Simulation summary

Within DD-r2SCAN, C on O's site next to interstitial H in alpha-Al2O3 (R-3c) (net spin 0 μB at charge +3 and 1 μB at charge +2, in a metastable form at charge +2) (remark: it has rearranged away from the named sites; one charge is never the lowest (negative U); one vibration describes it poorly; such values missed their lab check) is found to have a Huang–Rhys S of the final charge state +3 after a vertical transition at the geometry of charge state +2 of 35, an effective harmonic phonon energy of the q = +3 potential energy curve in the +3/+2 configuration coordinate diagram of 91 meV, a Huang–Rhys S of the final charge state +2 after a vertical transition at the geometry of charge state +3 of 71 and an effective harmonic phonon energy of the q = +2 potential energy curve in the +3/+2 configuration coordinate diagram of 60 meV.
Within HISS, the Ga(Ge)–S(Ge) complex in diamond-cubic Ge (total spin moment of 1 μB in the 0 charge state and 0 μB in the -1 charge state) (remark: it has rearranged away from the named sites; one vibration describes it poorly; such values missed their lab check) is found to have a Huang–Rhys S of the final charge state 0 after a vertical transition at the geometry of charge state -1 of 45, an effective harmonic phonon energy of the q = 0 potential energy curve in the 0/-1 configuration coordinate diagram of 14 meV, a Huang–Rhys S of the final charge state -1 after a vertical transition at the geometry of charge state 0 of 23, an effective harmonic phonon energy of the q = -1 potential energy curve in the 0/-1 configuration coordinate diagram of 13 meV and an emission bandwidth at 0 K for hole capture by a center of charge -1 of 0.18 eV.
Within DFT-r2SCAN, Sb(La) in hexagonal La2O3 (P-3m1, #164) (M_tot = 1 μ_B at q = -1, M_tot = 0 μ_B at q = -2, metastable state at q = -1) (remark: one charge is never the lowest (negative U); one vibration describes it poorly; such values missed their lab check) is found to have a Huang–Rhys S of the final charge state -1 after a vertical transition at the geometry of charge state -2 of 42, an effective harmonic phonon energy of the q = -1 potential energy curve in the -1/-2 configuration coordinate diagram of 20 meV, a Huang–Rhys S of the final charge state -2 after a vertical transition at the geometry of charge state -1 of 46 and an effective harmonic phonon energy of the q = -2 potential energy curve in the -1/-2 configuration coordinate diagram of 24 meV.
Within DFT-r2SCAN, the Al(Si)–Zr(Si) complex in alpha-quartz SiO2 (M_tot = 2 μ_B at q = +1, M_tot = 1 μ_B at q = 0, metastable state at q = 0) (remark: it has rearranged away from the named sites; the same atoms are lower as another defect; one vibration describes it poorly; one charge would lose its carrier to a band; from an extrapolated curve; such values missed their lab check) is found to have a Huang–Rhys S of the final charge state +1 after a vertical transition at the geometry of charge state 0 of 36.
O(N) in Si2N2O (Cmc2_1, #36) (total spin moment of 1 μB in the -2 charge state and 0 μB in the -3 charge state) was studied in DFT-HSE06 (remark: one charge is never the lowest (negative U); one vibration describes it poorly; such values missed their lab check), where its Huang–Rhys S of the final charge state -2 after a vertical transition at the geometry of charge state -3 equals 34, its effective harmonic phonon energy of the q = -2 potential energy curve in the -2/-3 configuration coordinate diagram equals 48 meV, its Huang–Rhys S of the final charge state -3 after a vertical transition at the geometry of charge state -2 equals 41, its effective harmonic phonon energy of the q = -3 potential energy curve in the -2/-3 configuration coordinate diagram equals 27 meV and its emission bandwidth at 0 K for hole capture by a center of charge -3 equals 0.52 eV.
Within DFT-HSE06, the N(As)–H(i) complex in ZB GaAs (M_tot = 1 μ_B at q = 0, M_tot = 0 μ_B at q = -1, metastable state at q = 0) (remark: one vibration describes it poorly; from an extrapolated curve; such values missed their lab check) is found to have a Huang–Rhys S of the final charge state 0 after a vertical transition at the geometry of charge state -1 of 54.
Zn on Hf's site in HfSiO4 (I41/amd) (net spin 0 μB at charge 0 and 1 μB at charge -1, in a metastable form at charge -1) was studied in DD-r2SCAN (remark: a lower electronic state was found; one charge is never the lowest (negative U); one vibration describes it poorly; such values missed their lab check), where its Huang–Rhys S of the final charge state 0 after a vertical transition at the geometry of charge state -1 equals 32, its effective harmonic phonon energy of the q = 0 potential energy curve in the 0/-1 configuration coordinate diagram equals 86 meV, its Huang–Rhys S of the final charge state -1 after a vertical transition at the geometry of charge state 0 equals 160, its effective harmonic phonon energy of the q = -1 potential energy curve in the 0/-1 configuration coordinate diagram equals 31 meV and its FWHM at 0 K of the luminescence from electron capture by a centre of charge 0 equals 1.15 eV.
The N(O)–Vac(O) complex in monoclinic HfO2 (P2_1/c, #14) (O sites: CN = 3 to Hf, d_avg = 2.08 Å, and CN = 3 to Hf, d_avg = 2.08 Å, M = 0 μB (q = +3), 1 μB (q = +2), metastable at q = +3) was studied in DFT-r2SCAN (remark: one charge is never the lowest (negative U); one vibration describes it poorly; from an extrapolated curve; such values missed their lab check), where its Huang–Rhys S of the final charge state +3 after a vertical transition at the geometry of charge state +2 equals 26.
Cd(Zr) in monoclinic ZrO2 (total spin moment of 0 μB in the 0 charge state and 1 μB in the -1 charge state) was studied in HISS (remark: a lower electronic state was found; one charge is never the lowest (negative U); one vibration describes it poorly; such values missed their lab check), where its Huang–Rhys S of the final charge state 0 after a vertical transition at the geometry of charge state -1 equals 36, its effective harmonic phonon energy of the q = 0 potential energy curve in the 0/-1 configuration coordinate diagram equals 93 meV and its effective harmonic phonon energy of the q = -1 potential energy curve in the 0/-1 configuration coordinate diagram equals 31 meV.
Ni(Y) in bixbyite Y2O3 (6-coordinate Y site, mean Y–O bond length 2.28 Å, spin-only moments 2 μB (charge -1) and 1 μB (charge -2), charge -1 in a higher-lying local minimum) was studied in DD-r2SCAN (remark: one vibration describes it poorly; from an extrapolated curve; such values missed their lab check), where its Huang–Rhys S of the final charge state -2 after a vertical transition at the geometry of charge state -1 equals 85.
Within DFT-HSE06, the Mg(Hf)–Vac(O) complex in ordered Hf0.5Zr0.5O2 (Pc, #7) (O position, neighbour shell 2 Hf + 1 Zr averaging 2.11 Å, spin moment 0 μB at q = +2, 1 μB at q = +1) (remark: one charge is never the lowest (negative U); one vibration describes it poorly; from an extrapolated curve; such values missed their lab check) is found to have a Huang–Rhys S of the final charge state +2 after a vertical transition at the geometry of charge state +1 of 42 and a Huang–Rhys S of the final charge state +1 after a vertical transition at the geometry of charge state +2 of 150.
Within DD-r2SCAN, the As(N)–F(N) complex in wurtzite GaN (P6_3mc, #186) (M_tot = 0 μ_B at q = +2, M_tot = 1 μ_B at q = +1, metastable state at q = +2) (remark: one charge is never the lowest (negative U); one vibration describes it poorly; such values missed their lab check) is found to have a Huang–Rhys S of the final charge state +2 after a vertical transition at the geometry of charge state +1 of 56, an effective harmonic phonon energy of the q = +2 potential energy curve in the +2/+1 configuration coordinate diagram of 24 meV, an effective harmonic phonon energy of the q = +1 potential energy curve in the +2/+1 configuration coordinate diagram of 28 meV and an emission bandwidth at 0 K for hole capture by a center of charge +1 of 0.46 eV.
H(i) in 2H-MoS2 (P6_3/mmc, #194) (total spin moment of 0 μB in the +1 charge state and 1 μB in the 0 charge state) was studied in DFT-HSE06 (remark: one vibration describes it poorly; such values missed their lab check), where its Huang–Rhys S of the final charge state +1 after a vertical transition at the geometry of charge state 0 equals 11, its effective harmonic phonon energy of the q = +1 potential energy curve in the +1/0 configuration coordinate diagram equals 66 meV, its Huang–Rhys S of the final charge state 0 after a vertical transition at the geometry of charge state +1 equals 5.5 and its effective harmonic phonon energy of the q = 0 potential energy curve in the +1/0 configuration coordinate diagram equals 61 meV.
Within DD-r2SCAN, the Vac(In)–H(i) complex in InGaZnO4 (P2/m, #10) (cations ordered, In site, first shell of 6 O with mean distance 2.19 Å, m_tot = 2 μB at q = +2 and 1 μB at q = +1) (remark: the same atoms are lower as another defect; one vibration describes it poorly; from an extrapolated curve; such values missed their lab check) is found to have a Huang–Rhys S of the final charge state +2 after a vertical transition at the geometry of charge state +1 of 96.
S on O's site in β-Ga2O3 (C2/m) (on the O site with 3 Ga neighbours at a mean 1.91 Å, net spin 0 μB at charge +2 and 1 μB at charge +1) was studied in DD-r2SCAN (remark: a lower electronic state was found; one charge is never the lowest (negative U); one vibration describes it poorly; such values missed their lab check), where its Huang–Rhys S of the final charge state +2 after a vertical transition at the geometry of charge state +1 equals 45, its effective harmonic phonon energy of the q = +2 potential energy curve in the +2/+1 configuration coordinate diagram equals 69 meV and its effective harmonic phonon energy of the q = +1 potential energy curve in the +2/+1 configuration coordinate diagram equals 36 meV.
Se(Zn) in cubic ZnSe (total spin moment of 0 μB in the 0 charge state and 1 μB in the -1 charge state) was studied in DFT-HSE06 (remark: one vibration describes it poorly; such values missed their lab check), where its Huang–Rhys S of the final charge state 0 after a vertical transition at the geometry of charge state -1 equals 84, its effective harmonic phonon energy of the q = 0 potential energy curve in the 0/-1 configuration coordinate diagram equals 12 meV, its effective harmonic phonon energy of the q = -1 potential energy curve in the 0/-1 configuration coordinate diagram equals 10 meV and its emission bandwidth at 0 K for hole capture by a center of charge -1 equals 0.24 eV.